First-principles data

[SCAN+rVV10] Ti2AlN MAX phase, Ta incorporated on the Al sublattice, sublattice concentration 1/8: density of states within about 0.4 eV of the Fermi level = 0.484 states/eV per atom
[rMS-RPBEl] Sc3Ni7B2 (C2/m), Co incorporated on the Ni sublattice (site 3 of 3), sublattice concentration 1/21: density of states within about 0.4 eV of the Fermi level = 0.527 states/eV per atom
[DFT-LDA] Sc4CuC2Sb (P-6m2), In incorporated on the Sb sublattice, sublattice concentration 1/4: density of states within about 0.4 eV of the Fermi level = 0.500 states/eV per atom
[BEEF-vdW] Mn3CoIr2Si6 (C2/m): density of states within about 0.4 eV of the Fermi level = 0.388 states/eV per atom, energy of mixing from MnCoSi2 and MnIrSi2 in the P4/mmm structure = 9.779 meV/atom
[GGA-PBEsol] Sr2RuGa3 (P63/mmc): density of states within about 0.4 eV of the Fermi level = 0.579 states/eV per atom
[r²SCAN+D3(BJ)-ATM] tetragonal VIr, Mg incorporated on the vanadium sublattice, sublattice concentration 1/16: density of states within about 0.4 eV of the Fermi level = 0.987 states/eV per atom
[r2SCAN meta-GGA] TaAu5 (Amm2): density of states within about 0.4 eV of the Fermi level = 0.485 states/eV per atom
[r2SCAN meta-GGA] La2RuIrP2O2 (P-4m2), neutral Ru-on-Ir antisite, 32-site supercell: density of states within about 0.4 eV of the Fermi level = 0.140 states/eV per atom
[HISS] HfRhPtZn (I-4m2): density of states within about 0.4 eV of the Fermi level = 0.215 states/eV per atom
[HSEsol] MgNi2 (Fd-3m), Mn substituting for Ni, 1 in 16: density of states within about 0.4 eV of the Fermi level = 0.287 states/eV per atom, spin polarisation near the Fermi level = -2.52 %, largest spin moment on one atom = 3.868 μB
[DFT-LDA] Y5ZrSb6 (C2/m), neutral missing Y atom (site 1 of 3), 36-site supercell: density of states within about 0.4 eV of the Fermi level = 0.259 states/eV per atom
[GGA-PBEsol] CuTi2Te4 (I41/amd), Hf incorporated on the Ti sublattice, sublattice concentration 1/8: density of states within about 0.4 eV of the Fermi level = 0.630 states/eV per atom, spin polarisation near the Fermi level = 16.49 %, net spin moment of the cell = 1.936 μB, largest spin moment on one atom = 0.301 μB